Simulation summary

Within r2SCAN, O8 Sn1 Te3 (No. 206) is found to have an E_f of -1.3 eV per atom. Measurements on it find a formation enthalpy of -1613.7 kJ/mol (cubic, 296 K, Knudsen effusion mass spectrometry).
Ru2 Sb1 Sc1 (No. 225) was studied in r²SCAN+rVV10, where its E_f equals -0.7 eV per atom.